First-principles data

Formula & Space group & Functional & Shear modulus G [GPa] & Young's modulus [GPa] & experiment \\
\hline
Ni5Pt3 & P3m1, no. 156 & DFT (r2SCAN) & 90 & 237 & - \\
La3Si2 & R-3, no. 148 & DFT (r2SCAN) & 25 & 63 & - \\
Ca2Bi2Mg2O9 & P-3c1, no. 165 & DFT (PBEsol) & 53 & 138 & - \\
Sr2LaAl3Sn2O12 & I41/acd, no. 142 & r2SCAN+rVV10 & 78 & 200 & - \\
1T-molybdenum disulfide & P-3m1, no. 164 & r2SCAN+D4 & 37 & 88 & MoS2 (phase not stated): Young's modulus = 270 GPa (single and few-layer) \\
SrY6ThON7 & P4/mmm, no. 123 & r2SCAN+rVV10 & 109 & 266 & - \\
double perovskite Cs2NaBiBr6 & - & r2SCAN+rVV10 & 11 & 28 & - \\
magnesium cyanamide (MgCN2) & R-3m, no. 166 & DFT (r2SCAN) & 31 & 85 & - \\
Sr3FeGaO6 & Cmmm, no. 65 & r2SCAN+U & 62 & 159 & - \\
SrMg2Rh2 & I4/mmm, no. 139 & DFT (r2SCAN) & 30 & 78 & - \\
ordered RhIn0.5Ga0.5 & Fm-3m, no. 225 & r2SCAN+rVV10 & 38 & 108 & - \\
NbCoSi & Pnma, no. 62 & DFT (r2SCAN) & 141 & 353 & - \\
BiAlO3 & I4/m & DFT (r2SCAN) & 57 & 139 & - \\
CaMgTe2 & Pnma & r2SCAN+rVV10 & 26 & 65 & - \\
CsLiNi12Sb2O18 & C2/m & r2SCAN+U & 33 & 89 & - \\
LaPd2 & Cmcm & DFT (r2SCAN) & 26 & 73 & - \\
AlGeTaO6 & P42nm, no. 102 & DFT (r2SCAN) & 140 & 353 & - \\
Sr3As4 & Fdd2 & r2SCAN+rVV10 & 26 & 65 & - \\
Sr3CrN3 & P63/m, no. 176 & DFT (r2SCAN) & 33 & 83 & - \\
Cs2AuTl2In4 & I4/mmm, no. 139 & DFT (PBEsol) & 10 & 24 & - \\
CuHg3Be3AlTe8 & P-4, no. 81 & r2SCAN+rVV10 & 25 & 65 & - \\
PbGaF7 & P21/c, no. 14 & r2SCAN+rVV10 & 47 & 114 & - \\
Th3(BO3)4 & I-43d & DFT (r2SCAN) & 40 & 105 & - \\
KTi3ON3 & P4/nmm, no. 129 & DFT (r2SCAN) & 59 & 152 & - \\